Computed values

monoclinic zirconium(IV) oxide in P2₁/c, #14, C-vacancy pair (CO–VO), charge -1, spin 1/2, on the O site with 4 Zr at a mean 2.21 Å and the O site with 3 Zr at a mean 2.09 Å, about C1 symmetry, nucleus: O with 3 Zr at 2.05 to 2.16 Å, 3.6 Å from the atom with the most spin
functional: HSE06
¹⁷O A_iso: -8.67 MHz
anisotropic part b of the ¹⁷O hyperfine interaction (A∥ = a_iso + 2b): -2.33 MHz
e²qQ/h for ¹⁷O: 0.80 MHz
EFG asymmetry parameter η: 0.54
Voronoi spin population of the atom: 0.036 electrons
l = 0 projected spin population in the atom's PAW sphere: 0.001 electrons

fluorinated (0001)-oriented alpha-phase Al₂O₃, fluorine areal density 15.3×10¹⁴ cm⁻², ligand transfer F* + SiCl4 → Cl* + SiFCl3, which hands Cl to a top Al atom (originally bonded to 3 O and 3 F; already with 1 Cl in place of as many F), 1.37 nm² cell
functional: HSE06-D3(BJ)//r2SCAN+rVV10
remark: r2SCAN+rVV10 missed its lab check on barriers; a higher saddle may lie on the way; a surface atom is also pulled from its site
activation energy from the adsorbed state: 2.87 eV
ΔETS (relative to the separated reactants): 2.42 eV
ETS − E_products(ads): 0.97 eV
overall barrier height with desorption, max(Ej − Ei) for state j after state i: 2.87 eV

amorphous InGaZnO4 of low density (4.75 g/cm³), O atom (bonded to 1 In and 2 Ga; 3.58 Å from the defect) at interstitial H (charge +1; as a hydroxyl; nearest metals Zn at 2.4 Å, Ga at 2.5 Å, Ga at 2.6 Å, In at 2.8 Å and In at 3.0 Å)
functional: HSE06 on r2SCAN geometries
remark: such values missed their lab check; a learned potential made the glass; includes a lasting rearrangement of the glass
¹⁷O NMR quadrupolar coupling parameter C_Q: -5.96 MHz

amorphous SiOCN with 11% H (modelled as Si40O40N18C10H14), one Ne atom
functional: r2SCAN on r2SCAN+rVV10 geometries
remark: not checked against measurements; the glass is a bond-switching model; in some cells the top is approximate, as no saddle converged
overall permeation barrier along the optimal minimum-energy path (MEP) through the glass, referenced to the isolated gas species (5-cell median): 0.38 eV
median migration energy Em of 5 model cells (deepest site to the peak of the lowest-barrier path across the glass): 0.44 eV